We ran GGA-PBEsol on trigonal Al₂ScN₃ in P3m1 (+1.5% uniaxial strain along [1-100]) and found that its static dielectric constant is 10.9.
We ran GGA-PBE on TiNb3Al2C2 in P-3m1 (-2% biaxial strain in the (0001) plane) and found that its εzz (z normal to the (0001) plane) is 1.404 %.
When tetragonal ordered W₀.₇₅Mo₀.₂₅O₃ in P4/mmm (-1% biaxial strain in the (110) plane) is calculated with LDA, the mean atomic volume is 13.4 Å3/atom.
We ran GGA-PBE on tetragonal ordered Cd₀.₅Zn₀.₅Se in P4̄m2 and found that its mean atomic volume is 26.6 Å3/atom.
We ran LDA on trigonal ordered Mg₀.₅Zn₀.₅Te in P3m1 (+2.4% biaxial strain in the (0001) plane) and found that its mean atomic volume is 31.2 Å3/atom.
We ran r²SCAN+D3(BJ) on orthorhombic MoReS₂Te₂ in Pmn2₁ and found that its mean atomic volume is 21.5 Å3/atom.
When trigonal AuTlS₂ in P3m1 is calculated with HSE06, the computed band-gap energy is 0.00 eV.
We ran revPBE on ZrMoC2 in P4/mmm (+2.25% uniaxial strain along [001]) and found that its density of states N(E) averaged over approximately EF ± 0.2 eV is 0.454 states/eV per atom, its average Fermi velocity is 5.887 10⁵ m/s, its energy difference ΔE with respect to the unstrained lattice is 8.853 meV per atom and its uniaxial stress σ (positive in tension) is 10.35 GPa.
When tetragonal SrCaMn₂Bi₄ in P4mm (+1.2% uniaxial strain along [100]) is calculated with PET-OMat-S (machine-learned potential) (remark: not the ground state), the energy difference ΔE with respect to the unstrained lattice is 0.691 meV per atom and the uniaxial stress σ (positive in tension) is 0.645 GPa.
We ran rev-vdW-DF2 on monoclinic Sn₂OF₂ in C2/m (-1% biaxial strain in the (001) plane) (remark: doubtful: the k-points may have missed a band edge, or a crossing of bands) and found that its computed band-gap energy is 2.34 eV.
When a sheet of silver bromide is calculated with r²SCAN+D3(BJ), the valence band maximum below the vacuum level is 6.65 eV.
We ran LDA on hexagonal In₂BN₃ in P6₃mc and found that its computed lowest direct bandgap is 0.456 eV.
We ran GGA-PBEsol on monoclinic Ag₂H₂OS in Pm and found that its formation enthalpy is -0.27 eV/atom.
When rhombohedral AuBiSSe in R3m (at 3 GPa) is calculated with SevenNet-0 (machine-learned potential), the mean atomic volume is 28.6 Å3/atom.
We ran r²SCAN on trigonal LaZrTaO₆ in P312 and found that its computed band-gap energy is 4.64 eV.
When Pb2Zn2S3Se in P3m1 is calculated with PET-OMat-S (machine-learned potential), the mean atomic volume is 27.9 Å3/atom.
We ran vdW-DF-C09 on tetragonal Fe₉PtPd₂ in P4/mmm and found that its density of states N(E) averaged over approximately EF ± 0.4 eV is 1.136 states/eV per atom, its spin polarisation near the Fermi level is -48.95 % and its maximum local spin moment is 2.698 μB.
We ran PET-OMat-S (machine-learned potential) on hexagonal PtCuGa₆ in P6̄m2 and found that its formation enthalpy is -0.12 eV/atom.
When monoclinic sodium hydroxide (+0.8% uniaxial strain along [001]) is calculated with GGA-PBE, the computed lowest direct bandgap is 2.833 eV.
We ran GGA-PBEsol on orthorhombic CuGe₂N₃ in Cmc2₁ (-2.4% biaxial strain in the (001) plane) and found that its density of states N(E) averaged over approximately EF ± 0.4 eV is 0.035 states/eV per atom.
When cubic CsCuMoS₄ in F4̄3m is calculated with r²SCAN, the mean atomic volume is 37.6 Å3/atom.
When orthorhombic Al₃AsSb₂ in Imm2 is calculated with PET-MAD-S 1.6 (machine-learned potential) (remark: without LO-TO splitting), the highest-frequency Γ mode without LO–TO splitting is 337 cm-1.
When epsilon-indium monoselenide is calculated with PBE+D3(BJ), the mean atomic volume is 29.3 Å3/atom.
We ran GGA-PBE on tetragonal strontium hafnate in P4mm (at 10 GPa) (remark: doubtful: it includes the strain energy of another functional's geometry) and found that its enthalpy relative to the R3m phase is 0.010 meV per atom.
We ran PET-OMat-S (machine-learned potential) on rhombohedral Sc₄InAl₂N₇ in R3m and found that its elastic modulus C44 is 106.2 GPa, its VRH Poisson's ratio is 0.247, its longitudinal sound speed in the polycrystalline material is 8.572 km/s, its transverse sound velocity vt of the polycrystalline aggregate is 4.967 km/s and its ΘD (elastic) is 741.2 K.
We ran r²SCAN on MgHfHg6 in P-6m2 (-2.25% uniaxial strain along [0001], other dimensions held) and found that its average nearest-neighbor distance ⟨dNN⟩ is 2.967 angstrom, its min. Hg–1NN distance is 2.962 angstrom and its largest Hg–ligand distance in the first coordination shell is 3.307 angstrom.
When ScCu4In3O8 in C2/m (+0.8% biaxial strain in the (001) plane) is calculated with GGA-PBE, the average electron effective mass is 0.51 m_0.
We ran GGA-PBEsol on a sheet of ordered HfTe₁.₅S₁.₅ (+3% biaxial strain in its plane) and found that its vacuum work function is 4.63 eV.
We ran CHGNet 0.3.0 (machine-learned potential) on RbCuMnS2 in I-4m2 (-4.5% biaxial strain in the (001) plane) and found that its mean atomic volume is 21.1 Å3/atom.
When hexagonal ordered Hf₀.₅Zr₀.₅N in P6̄m2 is calculated with PET-MAD-S 1.6 (machine-learned potential), the formation enthalpy is -1.95 eV/atom.
We ran GGA-PBEsol on monoclinic ordered Al₀.₅Sc₀.₅N in C2/m and found that its avg. NN distance at the Al site (6 neighbors) is 2.107 angstrom.
When orthorhombic HgBe₄SSe₄ in Imm2 is calculated with PET-MAD-S 1.6 (machine-learned potential), the frequency of the lowest Γ-point optical mode (negative values denote imaginary frequencies) is 26.87 cm-1.